DFT results

compound  case  method  remark  stable charge with the Fermi level at the VBM of amorphous Al2O3 [e]  stable charge with the Fermi level at the CBM of amorphous Al2O3 [e]
interstitial hydrogen near the interface between amorphous Al2O3 and the underlying amorphous SiO2  4.3 Å deep in the amorphous SiO2 measured from interface #2, number of bonds: 1 to O for charge +1 e, 1 to Si for charge -1 e  HISS  one site in one model; shallow levels aren't counted; its depth differs with its charge  1  -1